Simulation summary

According to PBEsol, rhombohedral ordered In0.25Ga0.75Sb0.75As0.25 (R3m) (-3% strain along [11-20], no Poisson relaxation) has an elastic strain energy of 8.478 meV atom⁻¹ and an applied uniaxial stress (σ > 0 for tension) of -3.177 GPa.
According to PET-OMAD-S (machine-learned potential), WAs (Cmcm) (-3% biaxial strain in the (001) plane) has an elastic strain energy of 38.95 meV atom⁻¹ and an average of the two in-plane principal stresses (tension taken as positive) of -14.06 GPa.
According to rVV10, monoclinic PdSe2 (P21/c) (-3% equibiaxial strain in (010), other strain components zero) has an elastic strain energy of 15.94 meV atom⁻¹ and an average of the two in-plane principal stresses (tension taken as positive) of -3.980 GPa.
According to HSE06, monoclinic ordered MgGeP1.5As0.5 (Pm) (-1% uniaxial deformation along [001]) has an elastic strain energy of 0.590 meV atom⁻¹ and an applied uniaxial stress (σ > 0 for tension) of -0.788 GPa.
At the SevenNet-0 (machine-learned potential) level, triclinic ordered Si0.5Ge1.5N2O (P1) (+4.5% (001) biaxial strain) shows an elastic strain energy of 33.73 meV atom⁻¹ and an average of the two in-plane principal stresses (tension taken as positive) of 8.622 GPa.
According to EAM (force field), orthorhombic NiCuAl2 (Imm2) (+3% equibiaxial strain in (001), other strain components zero) (remark: doubtful: it relaxed to a cell whose proportions differ from the given one's by over 8%) has an elastic strain energy of 13.33 meV atom⁻¹ and an average of the two in-plane principal stresses (tension taken as positive) of 5.042 GPa.
According to PBEsol, Cs2SnGeI6 (R3m) (+2% uniaxial strain along [11-20]) has an elastic strain energy of 1.038 meV atom⁻¹ and an applied uniaxial stress (σ > 0 for tension) of 0.396 GPa.
At the PBEsol level, tetragonal ordered InP0.4As0.6 (I-4m2) (+1.6% equibiaxial strain in (110), other strain components zero) shows an elastic strain energy of 5.369 meV atom⁻¹ and an average of the two in-plane principal stresses (tension taken as positive) of 1.949 GPa.
According to r2SCAN+D3(BJ), hexagonal ordered W0.25Mo0.75STe (P-6m2) (sheared by +1.5% between the [11-20] and [1-100] axes) has an elastic strain energy of 0.562 meV atom⁻¹ and a tangential stress of 0.744 GPa.
According to PET-MAD-S 1.6 (machine-learned potential), Y2Si2O7 (Fd-3m) (+1% uniaxial strain along [110], other dimensions held) has an elastic strain energy of 1.355 meV atom⁻¹ and an applied uniaxial stress (σ > 0 for tension) of 4.164 GPa.
According to rVV10, C2N4O4Te3 (C2/c) (+3% uniaxial strain along [100]) has an elastic strain energy of 1.579 meV atom⁻¹ and an applied uniaxial stress (σ > 0 for tension) of 0.970 GPa.
According to PET-MAD-S 1.6+D3(BJ) (machine-learned potential), monoclinic InSH (Pm) (+2% uniaxial deformation along [001]) (remark: doubtful) has an elastic strain energy of 1.321 meV atom⁻¹ and an applied uniaxial stress (σ > 0 for tension) of 0.996 GPa.
At the HSE06 level, orthorhombic TiRuSi (Pnma) (+2% uniaxial deformation along [010]) shows an elastic strain energy of 3.659 meV atom⁻¹ and an applied uniaxial stress (σ > 0 for tension) of 4.274 GPa.
According to PET-OMAD-S (machine-learned potential), Rb3KCu2Sb2 (Pm) (-1.2% uniaxial strain along [100]) has an elastic strain energy of 0.248 meV atom⁻¹ and an applied uniaxial stress (σ > 0 for tension) of -0.186 GPa.
At the PBEsol+SOC level, Ba2UZnO6 (Fm-3m) (+1.5% biaxial strain in the (001) plane) shows an elastic strain energy of 3.123 meV atom⁻¹ and an average of the two in-plane principal stresses (tension taken as positive) of 2.215 GPa.
At the GFN1-xTB (tight binding) level, orthorhombic Ti5C4N (Immm) (+2.25% equibiaxial strain in (010), other strain components zero) shows an elastic strain energy of 18.14 meV atom⁻¹ and an average of the two in-plane principal stresses (tension taken as positive) of 12.03 GPa.